Cs₄Mo₃Re₂O₁₈ in C2/c by r2SCAN -> magnetic moment 0.00 μB per atom